Crystal & Space group & System & Method & Electron work function [eV] \\
\hline
orthorhombic Pd3Ge2(100) slab & Cmcm, orthorhombic & - & r2SCAN+rVV10 & 4.75 \\
rhombohedral Nb8Fe(0001) slab & R-3, rhombohedral & - & r2SCAN+rVV10 & 3.72 \\
CaCoSi2 & Cmcm & (010) surface, no spin & r2SCAN meta-GGA & 2.65 \\
ScHfRh2 & I4/mmm & (101) surface & r2SCAN meta-GGA & 3.31 \\